We ran LC-ωPBE-D3(BJ)/SMD//B3LYP-D4 on the aqueous cleavage of the Sb-O bond of Sb(OH)2-OSb(OH)2 (a cluster model of the native oxide of a III-V compound of Sb) by H3PO4 (3 extra explicit H2O, [etchant] = 1 M, associative pathway) (remark: this method missed its lab check; no saddle was found, so a constrained structure stands in for it) and found that its ΔG of TS2 vs. separated reactants (Sb–O cleavage, 25 °C) is 10.8 kJ mol⁻¹.